Compound & System & Theory & D(E) averaged from about 0.4 eV below to about 0.4 eV above E$_F$ [states/eV per atom] \\
\hline
C15 TiCo$_2$ & In substituting for Ti, 1 out of 8 & r2SCAN & 1.344 \\